With LDA, we obtain for Ga2TeSe [R-3m] (+3% shear strain between [11-20] and [1-100]) a density of states within about 0.2 eV of the Fermi level of 0.400 states/eV per atom and a mean Fermi velocity of 9.486 10⁵ m/s.